Calculated properties

Crystal, Space group, Case, Method, Maximum PF/τ at 300 K [×10¹⁰ W/(m K² s)], Maximum PF/τ at 600 K [×10¹⁰ W/(m K² s)], Maximum PF/τ at 900 K [×10¹⁰ W/(m K² s)]
Ba3(PO4)2, R-3m, electrons, r²SCAN with spin–orbit coupling, 12, 31, 49
Ba₃GeO₅, I4/mcm, holes, r²SCAN with spin–orbit coupling, 43, 75, 87